Computed values

Formula & Space group & System & Method & Remark & Result \\
\hline
C$_{13}$H$_{10}$N$_{4}$S$_{5}$ & #5 & at 0.5 GPa & rVV10 & - & lowest q = 0 optical phonon frequency ν$_{opt}$ (minus sign if imaginary) -29.27 cm^-1 \\
Al$_{2}$In & #139 & - & MACE-MPA-0 (machine-learned potential) & - & lowest q = 0 optical phonon frequency ν$_{opt}$ (minus sign if imaginary) 41.00 cm^-1 \\
C$_{2}$H$_{5}$Cl & #14 & at 3 GPa & SevenNet-0+D3(BJ) (machine-learned potential) & - & lowest q = 0 optical phonon frequency ν$_{opt}$ (minus sign if imaginary) 67.93 cm^-1 \\
Sr3CaO4 & Cmmm & - & DFT-PBEsol & - & lowest q = 0 optical phonon frequency ν$_{opt}$ (minus sign if imaginary) 108.6 cm^-1; average ε$_{∞}$ 3.893; static refractive index n(0) averaged over directions 1.973 \\
C6H8In2O4 & P-1 & - & r²SCAN+D3(BJ) & - & lowest q = 0 optical phonon frequency ν$_{opt}$ (minus sign if imaginary) 56.85 cm^-1; average ε$_{∞}$ 3.204; static refractive index n(0) averaged over directions 1.790 \\
RuNi3Al4 & P4/mmm & - & DFT-PBEsol & - & lowest q = 0 optical phonon frequency ν$_{opt}$ (minus sign if imaginary) 156.7 cm^-1 \\
Hg$_{2}$MgSTe$_{2}$ & #8 & - & PET-OMAD-S (machine-learned potential) & - & lowest q = 0 optical phonon frequency ν$_{opt}$ (minus sign if imaginary) 19.16 cm^-1 \\
C$_{7}$H$_{6}$FN$_{3}$O$_{4}$S$_{2}$ & #1 & - & rVV10 & - & lowest q = 0 optical phonon frequency ν$_{opt}$ (minus sign if imaginary) 39.03 cm^-1 \\
W2P3 & C2/m & - & PET-OMAD-S (machine-learned potential) & - & lowest q = 0 optical phonon frequency ν$_{opt}$ (minus sign if imaginary) 103.0 cm^-1 \\
TlTe & I4/mcm & on the lattice of TlSe & DFT-PBEsol & - & lowest q = 0 optical phonon frequency ν$_{opt}$ (minus sign if imaginary) 21.59 cm^-1 \\
Mg2GeSiN4 & I-42m & - & PET-OMat-S (machine-learned potential) & - & lowest q = 0 optical phonon frequency ν$_{opt}$ (minus sign if imaginary) 241.2 cm^-1 \\
Au8Bi2Sb & C2/m & - & PET-MAD-S 1.6 (machine-learned potential) & - & lowest q = 0 optical phonon frequency ν$_{opt}$ (minus sign if imaginary) 24.88 cm^-1 \\
FeHfSi & #129 & - & DFT-PBEsol & - & lowest q = 0 optical phonon frequency ν$_{opt}$ (minus sign if imaginary) 94.30 cm^-1 \\
MgCs$_{2}$Si & #63 & - & DFT-PBEsol & - & lowest q = 0 optical phonon frequency ν$_{opt}$ (minus sign if imaginary) 34.82 cm^-1 \\
TiScP$_{2}$ & #166 & - & DFT-PBEsol & - & lowest q = 0 optical phonon frequency ν$_{opt}$ (minus sign if imaginary) 206.2 cm^-1 \\
Zn4Cu3 & I4/mmm & - & PET-MAD-S 1.6 (machine-learned potential) & - & lowest q = 0 optical phonon frequency ν$_{opt}$ (minus sign if imaginary) 86.66 cm^-1 \\
C2H10N2O5 & P21212 & at 2 GPa & HSE06+D3(BJ) & - & lowest q = 0 optical phonon frequency ν$_{opt}$ (minus sign if imaginary) 73.14 cm^-1 \\
MgMn$_{2}$Ti & #123 & - & DFT-PBEsol & doubtful & lowest q = 0 optical phonon frequency ν$_{opt}$ (minus sign if imaginary) 114.1 cm^-1 \\
VTiO$_{3}$ & #221 & - & DFT-PBEsol & not the ground state & lowest q = 0 optical phonon frequency ν$_{opt}$ (minus sign if imaginary) -182.6 cm^-1 \\
NbTl$_{2}$SCl$_{5}$ & #107 & - & PET-MAD-S 1.6 (machine-learned potential) & - & lowest q = 0 optical phonon frequency ν$_{opt}$ (minus sign if imaginary) -48.38 cm^-1 \\
Fe3CoPtNi7 & Pmmm & - & MACE-MPA-0 (machine-learned potential) & - & lowest q = 0 optical phonon frequency ν$_{opt}$ (minus sign if imaginary) 92.26 cm^-1 \\
Ir$_{3}$ZrGe$_{2}$Si$_{2}$ & #6 & - & MACE-MPA-0 (machine-learned potential) & - & lowest q = 0 optical phonon frequency ν$_{opt}$ (minus sign if imaginary) 56.02 cm^-1 \\
RuIrScB$_{2}$ & #119 & - & DFT-HSE06 & - & lowest q = 0 optical phonon frequency ν$_{opt}$ (minus sign if imaginary) 151.1 cm^-1 \\
CoCa$_{2}$O$_{3}$ & #71 & - & PET-OMat-S (machine-learned potential) & - & lowest q = 0 optical phonon frequency ν$_{opt}$ (minus sign if imaginary) 151.2 cm^-1 \\
HfFeNaTe$_{4}$ & #8 & - & SevenNet-0 (machine-learned potential) & - & lowest q = 0 optical phonon frequency ν$_{opt}$ (minus sign if imaginary) 48.20 cm^-1 \\
Mo$_{9}$Nb$_{2}$Ti & #71 & - & SevenNet-l3i5 (machine-learned potential) & - & lowest q = 0 optical phonon frequency ν$_{opt}$ (minus sign if imaginary) 101.7 cm^-1 \\
SnCd$_{4}$Se$_{5}$ & #82 & - & MACE-MPA-0 (machine-learned potential) & - & lowest q = 0 optical phonon frequency ν$_{opt}$ (minus sign if imaginary) 32.56 cm^-1 \\
Ag$_{3}$V & #139 & - & MACE-MPA-0 (machine-learned potential) & not the ground state & lowest q = 0 optical phonon frequency ν$_{opt}$ (minus sign if imaginary) 100.3 cm^-1 \\
AlMnO$_{3}$ & #148 & - & SevenNet-0 (machine-learned potential) & not the ground state & lowest q = 0 optical phonon frequency ν$_{opt}$ (minus sign if imaginary) -156.2 cm^-1 \\
BiLiSr & #187 & - & DFT-HSE06 & - & lowest q = 0 optical phonon frequency ν$_{opt}$ (minus sign if imaginary) 76.89 cm^-1 \\
Cs$_{2}$SCl$_{4}$Br$_{2}$ & #139 & - & DFT (LDA) & - & lowest q = 0 optical phonon frequency ν$_{opt}$ (minus sign if imaginary) 59.02 cm^-1 \\
Mg$_{4}$CsSbAs$_{2}$ & #123 & - & MACE-MPA-0+D3(BJ) (machine-learned potential) & - & lowest q = 0 optical phonon frequency ν$_{opt}$ (minus sign if imaginary) 38.79 cm^-1 \\